Simulation summary

* bare Mo(110) surface, surface Mo atom (bonded to 10 Mo, and to Cl and W of the adsorbate; 0.1 Å above the adsorbate-free surface's top heavy atom) beside intact adsorbed WOCl4, coverage 0.89 per nm²: r2SCAN+rVV10 (remark: partly dissociated, with a bond stretched by over 18%; at best metastable, as a reacted form is lower) lower end of the Mo–Mo bond-length range 2.67 angstrom, largest bonded Mo–Mo distance 3.18 angstrom, bond length between surface Mo and adsorbate Cl 2.60 angstrom, bond length between surface Mo and adsorbate W 2.93 angstrom